Q: What does rMS-RPBEl give for a neutral nitrogen vacancy (next to 1 Ti and 5 Zr) in Zr₂TiNbN₄ (P4mm) (32-atom supercell, referenced to the pure elements) (remark: doubtful: it includes the strain energy of another functional's geometry)?
A: The E_form is 2.83 eV.

Task: estimate the r²SCAN result for Lu substituting for Y (6-fold site) in Y8CP3Se3 (R-3m) (1 in 16).
Answer: cell parameter a 7.922 Å, unit-cell edge length c 19.82 Å, ⟨d⟩ from the doped site to its 6 NNs 2.789 Å and relative variation of the volume per atom -0.578 %

Task: estimate the HSE06 result for the (100) surface of CaPdNiP2 (I-4m2) (8.0 Å film).
Answer: near-Fermi-level density of states (DOS, window half-width ≈ 0.2 eV) 0.297 states/eV per atom

Task: estimate the r²SCAN result for a (100) slab of Pt₄Pd₃ (Immm) (5.5 Å thick).
Answer: WF 5.30 eV

Task: estimate the r²SCAN result for Li substituting for Zn in La2Rh4ZnGa3 (P-4m2) (1 in 4).
Answer: cell parameter a 4.315 Å, unit-cell edge length c 10.06 Å, ⟨d⟩ from the doped site to its 4 NNs 2.575 Å and relative variation of the volume per atom -0.114 %

Task: estimate the r2SCAN+D3(BJ)-ATM result for nitrogen at the oxygen position (site 1 of 2) in nine-layer rhombohedral BaRuO₃ (1 in every 18 substituted).
Answer: near-Fermi-level density of states (DOS, window half-width ≈ 0.4 eV) 0.493 states/eV per atom

Q: What does PET-OMat-S (machine-learned potential) give for a (110) slab of RuPt₄Pd (P4/mmm) (7.7 Å thick)?
A: The γ_surf is 2.04 J/m².

Q: What does HSE06 give for ordered AgInTe₀.₂₅Se₁.₇₅ (P1)?
A: The theoretical VBM–CBM gap is 0.56 eV.

Q: What does GGA-PBEsol give for a neutral N interstitial in Ti5NbIr6 (Immm) (24-atom cell) (remark: doubtful: the average over energy may be far from the value at the Fermi level itself, and can even change the other way)?
A: The near-Fermi-level density of states (DOS, window half-width ≈ 0.4 eV) is 0.511 states/eV per atom.

Task: estimate the GGA-PBEsol result for a (010) slab of PuNiC₂ (Amm2) (4.5 Å thick).
Answer: theoretical VBM–CBM gap 0.00 eV

Q: What does r²SCAN give for Nb₇Ir₆ (R3̄m)?
A: The cell parameter a is 5.275 Å and the unit-cell edge length c is 26.65 Å.

Task: estimate the MS-PBEl result for TaVB₃ (Cmcm).
Answer: near-Fermi-level density of states (DOS, window half-width ≈ 0.4 eV) 0.311 states/eV per atom

Task: estimate the SevenNet-0 (machine-learned potential) result for SrLiAgO2 (P-4m2).
Answer: formation enthalpy -1.58 eV/atom

Q: What does r²SCAN give for a (110) slab of Y₃AgCu₂ (P4/mmm) (7.4 Å thick)?
A: The γ_surf is 1.16 J/m².

Q: What does HSE06 give for a (112̄0) slab of CdAlAsSe (R3m) (6.2 Å thick)?
A: The theoretical VBM–CBM gap is 1.78 eV.

Q: What does GGA-PBEsol give for a neutral magnesium-on-nickel antisite in MgNi₂In (P4/mmm) (32-atom host supercell)?
A: The near-Fermi-level density of states (DOS, window half-width ≈ 0.4 eV) is 0.514 states/eV per atom.

Task: estimate the r²SCAN result for a (0001) slab of EuHg₃ (P6₃/mmc) (5.0 Å thick) (remark: not the ground state; doubtful).
Answer: magnetic moment per atom 1.87 μB/atom

Q: What does rVV10 give for iron at the molybdenum position (site 3 of 3) in TaMo₃Se₈ (Pm) (1 in every 6 substituted)?
A: The substitutional energy is 1.25 eV.

Q: What does r2SCAN+D3(BJ) give for arsenic at the selenium position (site 1 of 4) in HfSeTe (P3m1) (1 in every 16 substituted)?
A: The substitutional energy is 2.03 eV.

Task: estimate the r²SCAN result for Zr3Sc5Pb8 (Cm).
Answer: volume 25.0 Å3/atom

Task: estimate the PBEsol+DMFT result for BaV2P2 (I4/mmm).
Answer: maximum PM-phase persistent d-shell moment 0.455 Bohr magnetons and max. instantaneous d moment 1.912 Bohr magnetons

Q: What does r²SCAN give for Ga₈Al₄AsPSb₁₀ (Cm)?
A: The ρ_calc is 4.946 g/cm³, the average nearest-neighbor distance is 2.591 Å, the cell parameter a is 42.62 Å, the unit cell dimension b is 4.288 Å, the unit-cell edge length c is 7.421 Å and the conventional unit cell angle β is 100.0 °.

Task: estimate the r²SCAN result for Y substituting for Th in ThOs2 (Fd-3m) (25% Y).
Answer: cell parameter a 7.662 Å, ⟨d⟩ from the doped site to its 16 NNs 3.195 Å and relative variation of the volume per atom -1.235 %

Task: estimate the PET-OMat-S (machine-learned potential) result for aluminum at the indium position in Sc₃Pd₂In₃ (P6̄2m) (1 in every 9 substituted).
Answer: substitutional energy 0.07 eV